Simulation summary

[PBEsol] monoclinic Ta-Zr-V compound Ta10ZrV in C2/m: bulk modulus = 191 GPa